DFT results

When chalcopyrite CdGeP2 (space group I-42d) is calculated with PBEsol, the formation energy from the elements is -0.10 eV/atom. Measurements on CdGeP2 (I-42d) find a formation enthalpy of -97.2 kJ/mol. When Sn3Si2Ge (space group Imm2) (-1% biaxial strain in the (001) plane) is calculated with r²SCAN, the frequency of the lowest Γ-point optical mode (negative values denote imaginary frequencies) is 63.41 cm^-1.